First-principles data

Formula, Space group, System, Functional, Remark, ⁹¹Zr dipolar hyperfine term T (A∥ = a_iso + 2T) [MHz]
monoclinic ZrO2, P21/c, "C on O's site next to Ti on Zr's site, charge -1, spin 1/2, on the O site with 4 Zr at a mean 2.21 Å, about C1 symmetry, nucleus: Zr with 6 O at 2.04 to 2.30 Å and 1 C at 2.35 Å, 2.35 Å from the atom with the most spin", r²SCAN on HSE06 geometries, hardly checked against measurements for such a metal; this charge is never the stable one; the isotropic part lacks core polarization; in a test radical the isotropic part was over 25% off the all-electron value, -15.0